{"formula": "Cu₂O(100) with 5.6×10¹⁴ cm⁻² bridging OH (copper native oxide model)", "case": "trimethoxy(propyl)silane adsorbed, A = 1.43 nm² per cell", "xc": "transition-state theory on r2SCAN+rVV10", "remark": "not checked against measurements", "Arrhenius activation energy E_a,des for desorption of the intact molecule, T = 250 °C [eV]": 1.03, "log₁₀ of the Arrhenius prefactor for desorption of the intact molecule, in s⁻¹, at 250 °C": 19.4, "common logarithm of k_des in s⁻¹ for the molecularly adsorbed species leaving intact at 150 °C": 7.1, "common logarithm of k_des in s⁻¹ for the molecularly adsorbed species leaving intact at 250 °C": 9.5, "common logarithm of k_des in s⁻¹ for the molecularly adsorbed species leaving intact at 350 °C": 11.1, "common logarithm of k_des in s⁻¹ for the molecularly adsorbed species leaving intact at 450 °C": 12.2}
{"formula": "[MoO₂(C₂H₂O₄)(C₂O₄)(OH)]− in water", "case": "distorted octahedral, singlet, ligand bound by 3 carboxyl O, protonated at carboxyl O ×2; ligand, in any protonation state: oxalate", "xc": "B3LYP-D4/C-PCM with no outer waters", "min. Mo–O bond length (ligand carboxyl O) [Å]": 2.044, "longest bonded Mo–O(carboxy) distance [Å]": 2.556, "shortest bond length from Mo to oxo [Å]": 1.692, "longest bond length from Mo to oxo [Å]": 1.704, "Mo–O distance to the hydroxido ligand [Å]": 1.946}
{"formula": "a-InZnO (In:Zn = 1:3)", "case": "metal with a share of the trapped electrons at an O vacancy holding one H (charge -1; with two electrons trapped on metals)", "xc": "LAK on r2SCAN geometries", "remark": "such values missed their lab check, which had only other elements; a learned potential made the glass; most sites may ionize in a larger cell; some sites include a lasting rearrangement of the glass; most sites are probably less stable than at charge +1", "¹¹⁵In C_Q magnitude (mean of 5 In sites) [MHz]": 207, "min. absolute ¹¹⁵In QCC (C_Q, 5 In sites) [MHz]": 169, "max abs(C_Q) for ¹¹⁵In over 5 sites where that atom is In [MHz]": 268, "1σ variation over 5 In sites in the unsigned ¹¹⁵In NMR quadrupolar coupling C_Q [MHz]": 41}
{"formula": "amorphous indium gallium zinc oxide with an atomic ratio of In:Ga:Zn = 4:2:3", "case": "Ga atom (bonded to 4 O; 2.84 Å from the defect) at interstitial H (charge -1; as H on metal; nearest metals In at 1.9 Å, In at 1.9 Å, Ga at 2.8 Å, Ga at 2.9 Å and In at 3.2 Å)", "xc": "HSE06 on r2SCAN geometries", "remark": "such values missed their lab check; a learned potential made the glass; usually not the lowest form at this charge", "⁷¹Ga quadrupolar coupling constant C_Q [MHz]": -18.5}
{"formula": "hydroxylated α-cristobalite SiO₂(101) (single silanols, 4.9 OH/nm²)", "case": "band of the O-H stretch of OH bonded to Si (2 modes per cell) at the reacting site before the step O-H* + RuCp2 → O-Ru(C5H5)* + CpH, in-plane cell area of 1.6 nm²", "xc": "r2SCAN+rVV10", "remark": "not checked against measurements", "absolute IR intensity A per cell (E-field perpendicular to the surface) [km/mol]": 8.9}
{"formula": "H-adsorbed monolayer MoS₂ at a coverage of 2.9 H nm⁻²", "case": "surface area of 1.40 nm² per cell", "xc": "HSE06//r2SCAN+rVV10", "valence band edge of the slab, referenced to the vacuum level [eV]": -4.43, "conduction band minimum of the slab relative to vacuum [eV]": -4.05}
{"formula": "the gas-phase reaction SiMe3(NMe2) + NH3 → SiMe2(NH2)(NMe2) + CH4", "xc": "ωB97M(2)//PBE0-D3(BJ)", "heat of reaction at 298 K (ΔH, negative if exothermic) [kJ mol⁻¹]": -66.6}
{"formula": "Ir", "sg": "Fm3̄m, No. 225", "case": "La substituting for Ir at the (111) coherent twin boundary", "xc": "RPBE on r2SCAN geometries", "remark": "not checked against measurements; the reference site may not be converged", "E_seg at the site nearest the fault plane, negative for binding [eV]": -0.069, "segregation energy at the lowest-energy site near the fault (negative = bound) [eV]": -0.189}